Calculated properties

[HSE06 on r2SCAN geometries] amorphous In-Ga oxide (In:Ga = 1:5), Ga atom (bonded to 4 O; 2.33 Å from the defect) at interstitial H (charge -1; as a hydroxyl; nearest metals Ga at 2.2 Å, Ga at 2.3 Å, Ga at 2.3 Å, Ga at 2.6 Å and Ga at 2.7 Å) (remark: such values missed their lab check; a learned potential made the glass; metals trap two of the electrons, and in HSE06 such forms are almost never as stable as charge +1; includes a lasting rearrangement of the glass): ⁷¹Ga quadrupolar coupling constant C_Q = -17.6 MHz